Calculated properties

Crystal  Symmetry  Case  Theory  Remark  Result
SbBO3  P-1  atomically thin sheet, 1-layer-thick film  r2SCAN+D3(BJ)  -  electron affinity χ 2.3 eV
CaPdAuGa2  -  (100) film, about 8 Å thick (on the ordered crystal's own axes), with Cd for the outermost Au  HSEsol  -  density of states N(E) averaged over approximately E_F ± 0.2 eV 0.424 states/eV per atom
CaMgAuIn  C2/m  (110) surface, 12.4 Å film  r2SCAN+SOC  -  surface formation energy 1.0 J m-2
Cr3CoTe4Br4  P1  -  r2SCAN+rVV10  doubtful: it includes the strain energy of another functional's geometry  energy relative to the composition-weighted average of CoTeBr and CrTeBr in their C2/m forms 18.94 meV per atom